face-centered cubic titanium / SevenNet-l3i5 (machine-learned potential) / shear modulus (Hill average): 8.15 GPa / Young's modulus (Hill average): 23.86 GPa / energy relative to the hcp structure: 33.05 meV/atom / Poisson's ratio (Hill average): 0.464 / longitudinal speed of sound in a polycrystal: 5.149 km/s / transverse speed of sound in a polycrystal: 1.333 km/s [experimental value: Ti (P63/mmc): shear modulus 44.8 GPa (polycrystal, annealed), Young's modulus 105 GPa (293 K), longitudinal speed of sound 6100 m/s (typical value), transverse speed of sound 3182 m/s (293 K); Ti (hcp, P63/mmc): Poisson's ratio 0.34]
tetragonal TiMoC (I-4m2) / PET-OMat-S (machine-learned potential) / shear modulus (Hill average): 67.84 GPa / Young's modulus (Hill average): 181.8 GPa / elastic constant C11: 399.3 GPa / elastic constant C12: 138.7 GPa / elastic constant C13: 121.9 GPa / elastic constant C33: 219.5 GPa
Sc2AlN3 (C2/m) / PET-OMAD-S (machine-learned potential) / shear modulus (Hill average): 159.4 GPa / Young's modulus (Hill average): 382.0 GPa
trigonal Ta3WC2 (P-3m1), ordered P-3m1 structure with 25% unlike-atom pairs / PET-MAD-S 1.6 (machine-learned potential) / shear modulus (Hill average): 128.0 GPa / Young's modulus (Hill average): 330.9 GPa / highest zone-centre vibration of the computed cell: 649.3 cm⁻¹ / energy relative to the P3m1 order: -0.107 meV/atom / Poisson's ratio (Hill average): 0.292 / longitudinal speed of sound in a polycrystal: 5.311 km/s